RbK3(SeO3)2 [P-3, trigonal]; DFT-r2SCAN; E_f -1.60 eV atom⁻¹
W2Co3Rh3 [P-6m2]; DFT-r2SCAN; DOS at EF 0.56 per eV per atom
CaHgF5 [C2/c, monoclinic]; DFT-r2SCAN; E_f -2.46 eV atom⁻¹
La5Cu6 [Cmmm, orthorhombic]; DFT-r2SCAN; bulk modulus B0 50 GPa
BaYCuS3 [Cmcm]; DFT-r2SCAN; principal component of the electric field gradient at the copper site -1.41 ×10²¹ V/m²; asymmetry parameter η of the Cu EFG tensor 0.53; size of the Cu NMR quadrupolar coupling CQ 7.51 MHz; highest NQR transition frequency for Cu 3.93 MHz
Hf5GaSn3 [P63/mcm, hexagonal]; DFT-r2SCAN; lightness (L*) 76; CIELAB a* -2; CIELAB b* 4; chroma (C*ab) 4
Mo13O33 [P1, triclinic]; r2SCAN+U; mh* (2° from a) 2.5 m0; hole effective mass at 4° from the normal to the ac plane 16 m0; m* of holes at 2° from the normal to (001) 29 m0
PbCo2Cl6 [C2/m, monoclinic]; DFT-HSE06; calculated Eg^dir 3.99 eV; calculated band gap in the presence of spin-orbit coupling 3.75 eV